Crystal & Symmetry & System & Theory & Result \\
\hline
Li2SiTeO6 & C2221 & - & r²SCAN+rVV10 & average volume per atom 10 Å³/atom \\
thiospinel CuTi$_2$S$_4$ & - & - & r2SCAN meta-GGA & site magnetic moment (max.) 0.31 Bohr magnetons; magnetic polarization J 0.07 T; magnitude of the spin polarization at the Fermi level 55 %; lowest energy among non-FM spin configurations, referenced to FM 6.9 meV per magnetic atom \\
KMn$_2$N$_2$ & I4/mmm & - & r2SCAN meta-GGA & site magnetic moment (max.) 3.04 Bohr magnetons; magnetic polarization J 0.00 T; magnitude of the spin polarization at the Fermi level 0.0 %; lowest energy among non-FM spin configurations, referenced to FM -281.4 meV per magnetic atom \\
NaSmO2 & Fd-3m & - & HSE06 hybrid DFT & average volume per atom 15 Å³/atom \\
Th$_3$NbInSn$_4$ & Cmcm & - & GGA-PBEsol & ρ 9.88 g/cm3; DOS at the Fermi level 0.58 per eV per atom \\
MnCoSi & P$\bar{6}$2m & transition: Curie & PBE linear response & Weiss constant θ from linear-response J$_{ij}$ 574 K; linear-response magnon bandwidth W 811 meV \\
U$_3$CuSb$_5$ & P6$_3$/mcm & - & r²SCAN+rVV10 & net magnetic moment μ 0.2 μ_B/atom \\
KCuMnS$_2$ & I$\bar{4}$m2 & - & r²SCAN linear response, Monte Carlo & linear-response Néel temperature T$_N$ 245 K \\
BeB2 & F-43m & - & diffusion Monte Carlo on cohesion (with LDA's fixed nodes, against r²SCAN+rVV10) & cohesive energy correction ΔE$_{coh}$ from diffusion quantum Monte Carlo -0.43 eV atom⁻¹ \\
RbTl$_2$Cr$_3$Se$_6$ & C2/m & - & r2SCAN meta-GGA & site magnetic moment (max.) 2.99 Bohr magnetons; magnetic polarization J 0.36 T; lowest energy among non-FM spin configurations, referenced to FM 3 meV per magnetic atom \\
MoRe2Se4 & P-1 & - & r2SCAN meta-GGA & average volume per atom 22 Å³/atom \\
CsPbBi & C222$_1$ & - & r²SCAN with spin-orbit coupling & valley splitting Δ$_v$ of the valence band edge at the r²SCAN level 0.000 meV \\
LaZn$_2$Ga$_2$ & I4/mmm & compare: mixture & RPBE against the same mixture & RPBE formation energy with respect to the mixture of competing phases -19 meV/atom \\
lithium aluminum disulfide & P4$_1$2$_1$2 & - & r2SCAN meta-GGA & average volume per atom 20 Å³/atom \\
rubidium beta-gallate (RbGa$_{11}$O$_{17}$) & - & - & r2SCAN meta-GGA & formation energy from the elements -2.1 eV atom⁻¹ \\
Tc$_2$Al$_3$ & P$\bar{3}$m1 & - & r2SCAN meta-GGA & average volume per atom 16 Å³/atom \\